Computed values

- MgHf3N4 in Pm-3m: DFT (r2SCAN) density of states N(E) averaged over approximately EF ± 0.4 eV 0.165 states/eV per atom
- TaWMoP3 in R3, vanadium replacing W, 1-in-4 replacement: MACE-MPA-0 (machine-learned potential) substitution energy E_sub -0.79 eV
- ZnHg2S3 in P1: DFT-LDA ΔEf -0.49 eV per atom
- Co3Ga2SnGe in C2/c: SOGGA magnetic moment per atom 0.13 μ_B/atom
- Sc3Cu4Sn2 in P31m, neutral Sc-site vacancy, 27-atom supercell, referenced to the pure elements: DFT (PBEsol) E_f 2.56 eV
- MoIr3 in P63/mmc, Co substituting for Mo, 16.7% Co: DFT (PBEsol) unit-cell edge length a 5.461 angstrom, unit-cell parameter c 4.361 angstrom, average distance from the dopant site to its 12 nearest neighbors 2.709 angstrom, ΔV_atom/V_atom -0.914 %
- FeSb2F8 in C2/m: DFT (r2SCAN) V/N 14.9 Å³ per atom
- Ti4NbRu5 in P4/mmm: hybrid DFT (HSE06) density of states N(E) averaged over approximately EF ± 0.2 eV 0.263 states/eV per atom
- Sn3PbSe2Te2 in Imm2: DFT (PBEsol) ΔEf -0.36 eV per atom
- Sn2HgS3 in I4/mmm: DFT (r2SCAN) V/N 23.2 Å³ per atom
- MgLa2IrO6, (010) film, about 8 Å thick: hybrid DFT (HSE06) (remark: doubtful) theoretical electronic band gap 1.43 eV
- ScAgH4Cr2O10 in P-1: hybrid DFT (HSE06) theoretical largest spacing between adjacent energy levels near the Fermi level 3.387 eV, theoretical HOMO-LUMO energy gap ΔEHL 3.387 eV
- Cu2InMnSe4 in I-42m, Zn replacing In, 1-in-4 replacement: DFT (PBEsol) density of states N(E) averaged over approximately EF ± 0.4 eV 0.353 states/eV per atom, spin polarization P close to the Fermi level 72.11 %, net μ_spin per cell 15 Bohr magnetons, maximum atom-resolved spin moment 3.754 Bohr magnetons
- Ag2Te2S in P-1: DFT (r2SCAN) unit-cell edge length a 4.332 angstrom, b-axis lattice constant 7.246 angstrom, unit-cell parameter c 8.975 angstrom
- Pd2F5 in P-1, O substituting for F (site 2 of 3), 1 in 20: DFT (PBEsol) density of states N(E) averaged over approximately EF ± 0.4 eV 0.539 states/eV per atom
- BaSrPdAl in R3m, (11-20) slab, 11.0 Å thick film: DFT (PBEsol) work function φ 2.80 eV
- TaRhCuNi3 in R3m: MACE-MPA-0 (machine-learned potential) ΔEf -0.24 eV per atom
- LaFeSn3 in I4mm, (100) slab, 9.3 Å thick film: DFT (PBEsol) mean distance to the closest neighbouring atom 2.652 angstrom, slab thickness d between the centres of the outermost atoms 7.521 angstrom, minimum distance between any two atoms 2.434 angstrom
- Co5RuNi6Cu3 in P31m: DFT (PBEsol) density 9.665 g cm⁻³, mean distance to the closest neighbouring atom 2.451 angstrom, unit-cell edge length a 4.298 angstrom, unit-cell parameter c 10.08 angstrom, average bond length from Co to its 12 closest atoms 2.465 angstrom, average bond length from Ru to its 12 closest atoms 2.479 angstrom
- Cd3Zn5S2Te6 in Cm, Ga replacing Cd (next to 1 S and 3 Te), 1-in-6 replacement: hybrid DFT (HSE06) (remark: doubtful: it includes the strain energy of another functional's geometry) substitution energy E_sub 1.14 eV
- Pb2Sn6Se7S in Cm: DFT-LDA directionally averaged hole effective mass (harmonic mean) 0.131 m_0
- VMnFeAl in F-43m, (110) slab, 6.0 Å thick film: DFT (r2SCAN) (remark: doubtful) magnetic moment per atom 0.88 μ_B/atom
- Cu3In2GaSe6 in C2: MACE-MPA-0 (machine-learned potential) ΔEf -0.46 eV per atom
- Pt3Pd13 in Amm2, neutral Pd vacancy (site 4 of 7), 32-atom cell: HSE12 density of states N(E) averaged over approximately EF ± 0.4 eV 1.028 states/eV per atom
- SrNi4O8 in R-3m, Sn replacing Ni (site 1 of 2), 1-in-8 replacement: PBEsol+DMFT highest long-lived on-site d-electron moment in the paramagnetic (PM) phase 1.519 Bohr magnetons, largest instantaneous d-electron local moment 1.685 Bohr magnetons
- CaCoF4 in I41/a, (001) surface, 10.9 Å film: DFT-LDA VBM depth below vacuum 5.41 eV
- Ca4GaP in P4/mmm: DFT (PBEsol) ΔEf -0.62 eV per atom
- Ta3Nb4CN6 in I4mm: DFT (PBEsol) compression modulus 336 GPa
- Y5Sc4In4 in I4/m: DFT (PBEsol) wavenumber of the lowest-lying optical phonon at the Brillouin zone centre (negative if imaginary) 43.82 1/cm
- Pb7S2Se2Te3 in P-1, (100) slab, 8.9 Å thick film: DFT (PBEsol) specific surface energy 0.43 J/m2
- V2WB6 in P6/mmm, (10-10) slab, 9.0 Å thick film: DFT (r2SCAN) (remark: doubtful) density of states N(E) averaged over approximately EF ± 0.2 eV 0.547 states/eV per atom
- SrNiCuGa in R3m, Ba replacing Sr, 1-in-8 replacement: MS-B86bl density of states N(E) averaged over approximately EF ± 0.4 eV 0.530 states/eV per atom